DFT results

PdTlSe (space group #12) by r2SCAN meta-GGA → average distance from the Pd site to its first coordination shell 2.487 Å